Simulation summary

compound; space group; system; theory; calculated band gap [eV]; lab value
monoclinic Ni5AgCu4In2 intermetallic; Cm, No. 8; -; DFT (PBEsol); 0.0; -
triclinic C6H12N2S4; P-1, No. 2; external pressure of 4 GPa; HSE06+D3(BJ); 0.9; -
orthorhombic Ti3VO8 (titanium vanadium oxide); Immm, No. 71; same cell size and shape as HfTi3O8; hybrid DFT (HSE06); 2.4; -
hexagonal Li3Bi intermetallic; P63/mmc, No. 194; -; hybrid DFT (HSE06); 0.8; Li3Bi (Fm-3m): band gap = 0.7 eV (thermal gap)